With LDA, we obtain for the (110) surface of BaCuSn (space group C2/m) (16.6 Å film) (remark: doubtful: it includes the strain energy of another functional's geometry) a surface energy γ of 0.90 J/m2.
Calculations on tetragonal Ir4In2EuGe4 (100) (space group I-42m) (film 10.4 angstroms in thickness) with SevenNet-0 (machine-learned potential) yield a surface energy γ of 1.03 J/m2.
Calculations on the (100) surface of BaMg2AgZn (space group I4mm) (4.6 Å film) with r2SCAN+SOC yield a surface energy γ of 0.68 J/m2.
Calculations on the (11-20) surface of SrCaPtAl (space group R3m) (6.5 Å film) with HSE (remark: doubtful: it includes the strain energy of another functional's geometry) yield a surface energy γ of 0.76 J/m2.
Calculations on the (100) surface of Nb6PtGa (space group I4/mmm) (9.5 Å film) with HSE (remark: doubtful: it includes the strain energy of another functional's geometry) yield a surface energy γ of 2.19 J/m2.
With r²SCAN, we obtain for tetragonal SnIr2Sc3 (110) (space group P4/mmm) (film 8.8 angstroms in thickness) a surface energy γ of 1.45 J/m2.
Calculations on monoclinic Rb2Si2Se5 (100) (space group C2/c) (film 7.9 angstroms in thickness) with PET-OMAD-S (machine-learned potential) yield a surface energy γ of 0.10 J/m2.
Calculations on rhombohedral ordered In0.6Ga0.4P0.8Sb0.2 (11-20) (space group R3m) (film 8.2 angstroms in thickness) with r²SCAN yield a surface energy γ of 0.50 J/m2.